First-principles data

Task: estimate the r2SCAN result for Pd2Au5Ag2 (C2/m).
Answer: DOS within ~0.4 eV of E_F 0.299 states/eV per atom

Task: estimate the r2SCAN+SOC result for Zn(Ga) in MgHfRhGa (F-43m, no. 216) (1 in 8).
Answer: substitution energy 0.28 eV

Q: What does PET-OMat-S (machine-learned potential) give for a neutral N vacancy (site 7 of 8) in In3GaAl4N8 (P3m1) (48-atom cell, from the pure elements)?
A: The formation enthalpy is 0.86 eV.

Task: estimate the DD-r2SCANH+SOC result for Pb(Ba) (11-fold site) in Ba2PN3 (P-1, no. 2) (1 in 12).
Answer: computed largest spacing between adjacent energy levels near the Fermi level 3.536 eV and computed energy gap between occupied and unoccupied states 3.536 eV

Task: estimate the HSE06 result for the (10-10) surface of SrLa2 (P-3m1) (13.1 Å film).
Answer: vacuum work function 2.72 eV

Q: What does MS1 give for SrCrO4 (I41/a, no. 88)?
A: The electron effective mass m* is 2.22 m_e.

Q: What does HSE06 give for a BaMnAs2O8(100) slab (C2/m, no. 12) (12.1 Å film) (remark: not the ground state)?
A: The magnetic moment per atom is 0.14 μB per atom.

Task: estimate the HSEsol result for Sc6CN2 (C2/m).
Answer: computed energy band gap 0.00 eV